r2SCAN+rVV10 run on Cs3KZn2Cl8 (No. 164) finished: VB1–VB2 splitting = 0.00 eV
r²SCAN run on TlCeNbO5 (No. 15) finished: VB1–VB2 splitting = 0.13 eV
r2SCAN+rVV10 run on Rb6AuBr3Cl2 (C2/m) finished: VB1–VB2 splitting = 0.88 eV
r2SCAN+rVV10 run on thiodithiazyl dichloride (N2S3Cl2) (No. 4) finished: VB1–VB2 splitting = 0.09 eV
r²SCAN run on Er5O4(SeO3)2Cl3 (No. 12) finished: VB1–VB2 splitting = 0.00 eV
r²SCAN run on FrZn4P3 (No. 123) finished: VB1–VB2 splitting = 0.00 eV
r²SCAN run on Pr2ThS5 (Pnma) finished: VB1–VB2 splitting = 0.00 eV
r2SCAN+rVV10 run on NaAg2SbCl8 (No. 2) finished: VB1–VB2 splitting = 0.01 eV
r²SCAN run on ThO2 (Fm-3m) finished: VB1–VB2 splitting = 0.79 eV
r2SCAN+rVV10 run on C2H6SeSCl2 (P21) finished: VB1–VB2 splitting = 0.00 eV
r2SCAN+rVV10 run on Cs3PmTm2Te6 (No. 12) finished: VB1–VB2 splitting = 0.00 eV
r²SCAN run on germanium monoxide (GeO) (No. 19) finished: VB1–VB2 splitting = 0.00 eV
r²SCAN run on KNaPdH4 (No. 119) finished: VB1–VB2 splitting = 0.49 eV
r²SCAN run on Rb2TiW3O12 (No. 5) finished: VB1–VB2 splitting = 0.03 eV
r²SCAN run on Mg2GaTaN4 (No. 31) finished: VB1–VB2 splitting = 0.00 eV
r²SCAN run on Ag2BiO3 (No. 34) finished: VB1–VB2 splitting = 0.24 eV
r²SCAN run on Ca3MgS4 (P4/mmm) finished: VB1–VB2 splitting = 0.00 eV
r²SCAN run on Ag2As3 (No. 12) finished: VB1–VB2 splitting = 0.02 eV
r²SCAN run on Na2ErSbS4 (No. 10) finished: VB1–VB2 splitting = 1.17 eV
r²SCAN run on paralstonite barium calcium carbonate finished: VB1–VB2 splitting = 0.06 eV
r²SCAN run on Na2SiS3 (No. 14) finished: VB1–VB2 splitting = 0.00 eV
r²SCAN run on NaBe2InF8 (No. 12) finished: VB1–VB2 splitting = 0.33 eV
r²SCAN run on NaPtAlO4 (Imma) finished: VB1–VB2 splitting = 0.02 eV
r2SCAN+rVV10 run on C8H24As6BiN2RbS12 (No. 148) finished: VB1–VB2 splitting = 0.21 eV